Computed values

2-atom Rh cluster on bare C54-TiSi2(001), lowest-energy configuration found, surface reaction allowed by r2SCAN+rVV10 (remark: this method missed its lab check; it reacts with the surface, and a lower structure may well be missing; the thin slab distorts; the surface is metastable, as it has a lower form) -> energy per atom relative to the bulk metal -0.60 eV, binding energy per atom against free atoms (positive if bound) 6.39 eV
Ru cluster of 3 atoms on the hydroxylated α-Al₂O₃(0001) surface, with 15.3 bridging OH per nm², lowest-energy structure found, unreacted with the surface by r2SCAN+rVV10 (remark: this method missed its lab check) -> energy per atom relative to the bulk metal 3.84 eV, binding energy per atom against free atoms (positive if bound) 2.83 eV